r2SCAN on HSE06 geometries run on zinc-blende GaAs, Cr_Ga, charge -1, spin 2, about Cs symmetry, nucleus: Ga with 4 As at 2.41 to 2.46 Å, 4.07 Å from the atom with the most spin finished: net spin on the atom (in its Voronoi cell) = 0.021 electrons
r2SCAN+rVV10 run on antipolar orthorhombic (Pbca) ZrO2 with Ca on 6.25% of the cation sites and W on 6.25% of the cation sites, stress-free, one quasi-random Zr28Ca2W2O64 cell finished: effective coordination number of O = 3.3, mean bond length of O = 2.130 Å
PBEsol on rescaled r2SCAN geometries run on Ta2Si in I4/mcm, free-standing 1.6 nm thick (110) film, 15 atomic layers, both faces Ta-terminated and cut 0.75 Å above the next Si layer, 300 K, current along [1-1-1] (remark: not checked against measurements) finished: ballistic conductance per width (Fermi level shifted by -0.2 eV) = 10.9 G₀/nm, ballistic conductance per width (Fermi level shifted by -0.1 eV) = 11.5 G₀/nm, ballistic conductance per width (Fermi level shifted by +0.1 eV) = 9.33 G₀/nm, ballistic conductance per width (Fermi level shifted by +0.2 eV) = 8.15 G₀/nm
LAK ΔSCF on r2SCAN geometries run on amorphous gallium-zinc oxide (1:1 Ga:Zn), Zn atom (neighbours O at 1.86, 2.02, 2.16 and 2.18 Å; nearest metal Zn at 2.87 Å; 2.42 Å from the defect) at an O vacancy (charge +2; the missing O was bonded to 1 Ga and 2 Zn; nearest metals Zn at 1.9 Å, Ga at 2.4 Å, Zn at 2.4 Å, Ga at 2.7 Å and Zn at 2.8 Å) (remark: not checked against measurements; a learned potential made the glass; without the cell's charged background, about 0.2 eV higher per unit of positive charge) finished: core-level Zn 2p binding-energy shift (relative to its element's mean in the defect-free film) = 0.76 eV
PBEsol on HSE06 geometries run on diamond-cubic Ge in Fd-3m, Tiᵢ, at the measured lattice, charge +1, spin 3/2, about Td symmetry, nucleus: Ge with 4 Ge at 2.44 to 2.45 Å, 4.71 Å from the atom with the most spin, mean of 12 alike finished: net spin on the atom (in its Voronoi cell) = 0.007 electrons
transition-state theory on RPBE//r2SCAN+rVV10 run on β-Si₃N₄(0001) with 6.0 × 10¹⁴ NH₂/cm² and 6.0 × 10¹⁴ NH/cm², etch step (*N)2(*NH)Si(CH3) + HF(g) + H2O(g) → (*N)2SiF(CH3)···*NH2 + H2O(g) (HF adding across the Si-N back bond (to *NH), with H2O as the proton's relay), 1.50 nm² cell (remark: r2SCAN+rVV10 missed its lab check on barriers; a proton is already shared or passed in the adsorbed state; the products lie above the transition state) finished: log10 of the rate constant of crossing the barrier in s⁻¹ (from the adsorbed state, 25 °C) = -16.5, log10 of the rate constant of crossing the barrier in s⁻¹ (from the adsorbed state, 250 °C) = -4.4, log10 of the rate constant of crossing the barrier in s⁻¹ (from the adsorbed state, 600 °C) = 2.0
ωB97M-V/SMD//B3LYP-D4 with no outer waters run on aqueous conversion of [Zr(C4H4O4)(OH)2(H2O)2] (distorted octahedral, singlet, ligand bound by 2 carboxyl O) to [Zr(C4H5O4)(OH)3(H2O)2] (octahedral, singlet, ligand bound by 1 carboxyl O, protonated at carboxyl O), balanced by liquid water; ligand, in any protonation state: succinate (remark: not checked against measurements) finished: standard Gibbs energy change at 25 °C = 0.6 kJ/mol
RPBE//rev-vdW-DF2 run on surface reaction HCO_ads → CO_ads + H_ads on Ti₅Si₃(0001), Si/Ti termination (remark: not checked against measurements; the program warned about an electronic state) finished: reaction energy (each species adsorbed separately) = -0.58 eV